DFT results

formula, space group, functional, result
Ta₄Ru₂NiAl₉, No. 99, SevenNet-l3i5 (machine-learned potential), V/N 15.3 Å³/atom
IrMn, No. 123, DFT (PBEsol), bulk modulus K 266 GPa
PbSrBiSbO6, F-43m, AM05, directional harmonic mean hole mass ⟨1/mh*⟩⁻¹ 0.656 m₀
copper germanium selenide, No. 36, PET-OMat-S (machine-learned potential), bulk modulus K 60 GPa